Crystal & System & Theory & Remark & Reaction energy with each species adsorbed separately [eV] \\
\hline
reaction Ti(CH3)CpCl2* + H* → TiCpCl2* + CH4* on Al-terminated Al3Ti(110) & - & rev-vdW-DF2 & this method puts whole depositions too far uphill & -1.14 \\
acac(ads) + HCOOH(ads) → Hacac(ads) + HCOO(ads) on Ir(111) & Hacac: acetylacetone (enol), acac: acetylacetonate & RPBE//rev-vdW-DF2 & not checked against measurements & -0.28 \\
step in which adsorbed BH3 and adsorbed F react to give adsorbed BH2 and adsorbed HF on Ru(0001) & - & optB88-vdW//rev-vdW-DF2 & not checked against measurements & 0.90 \\
dissociation of adsorbed CH3NCH2 into adsorbed CH2NCH2 and H on the N/Ti-terminated TiN(100) surface & - & RPBE//rev-vdW-DF2 & not checked against measurements & 0.89 \\